First-principles data

AuPtCuCa6 [P312, No. 149]
functional: r2SCAN
DOS within ~0.4 eV of EF: 0.544 states/eV per atom

ordered NaBr0.25Cl0.75 [Pm-3m, No. 221]
functional: WC
remark: doubtful: it includes the strain energy of another functional's geometry
mixing energy relative to NaCl and NaBr in the Fm-3m structure: 9.297 meV/atom

(100)-oriented ordered Zr0.5Ti0.5O2 surface [P-42_1m, No. 113], 11.8 Å thick film
functional: HSE06
E_vac − E_CBM: 4.23 eV

CaPb4Te5 [I4/m]
functional: r2SCAN
cell volume per atom: 34.6 Å3/atom

SrTiSi2O7 [Cmcm], Sb substituting for Si, 1 in 8
functional: WC
remark: doubtful: it includes the strain energy of another functional's geometry
substitutional energy: 6.50 eV

(100)-oriented VTiNb2O8 surface [Imm2, No. 44], 10.0 Å thick film
functional: r2SCAN
remark: doubtful: a label or description may not fit the structure that was computed
VBM depth below vacuum: 4.77 eV

Mg2CdZn2Se5 [R3m], (11-20) surface, 8.2 Å film
functional: HSE06
theoretical lowest direct band-gap energy E_dir: 2.928 eV

AlFe3 [Fm-3m, No. 225], Mo_Al defect, 1 out of 8
functional: WC
remark: doubtful
DOS within ~0.4 eV of EF: 1.000 states/eV per atom
spin polarisation near the Fermi level: -27.19 %
total spin magnetic moment of the cell: 46.06 μ_B
largest on-site spin moment: 2.453 μ_B

Sc6Te3S2 [C2, No. 5]
functional: HSEsol+SOC
DOS within ~0.4 eV of EF: 0.424 states/eV per atom

Cs2I3BrF2 [I4mm, No. 107]
functional: r2SCAN
electron effective mass m*: 0.43 m_0

RhTi [Cmcm, No. 63]
functional: r2SCAN
DOS within ~0.2 eV of EF: 0.535 states/eV per atom

(100)-oriented KHBr2 surface [I4/mcm, No. 140], 10.9 Å thick film
functional: PBEsol
surface energy γ: 0.12 J/m2

Pt4Ru5 [I4/mmm, No. 139]
functional: PBEsol
DOS within ~0.4 eV of EF: 0.941 states/eV per atom

(100)-oriented InAg4Au surface [C2/m, No. 12], 8.7 Å thick film
functional: r2SCAN
surface energy γ: 0.93 J/m2

WHfO4 [Cmmm, No. 65]
functional: PBEsol
theoretical bandgap: 0.00 eV

(11-20)-oriented Cu5Ag2 surface [R-3m, No. 166], 6.7 Å thick film
functional: r2SCAN
remark: doubtful
DOS within ~0.2 eV of EF: 0.320 states/eV per atom